DFT results

B2GP-PLYP-D3(BJ)//ωB97X-D3(BJ) predicts that the gas-phase dissociative electron attachment e⁻ + AlMe2(OCH2CF3) → AlMe2 + OCH2CF3⁻ (remark: not checked against measurements) has a thermodynamic threshold (T = 0 K) of 2.72 eV.